Simulation summary

DFT-r2SCAN run on Ti₄Co₆Rh₂In₃Ga in R3̄m finished: largest atom-resolved magnetic moment = 1.48 μB, volume magnetization μ_0M = 0.00 T, magnitude of the spin polarisation of the Fermi-level density of states = 0.00 %, lowest energy among non-FM spin configurations, referenced to FM = -62 meV per magnetic atom
DFT-r2SCAN run on MnAlO₂ in R3̄m finished: E_form = -2.46 eV atom⁻¹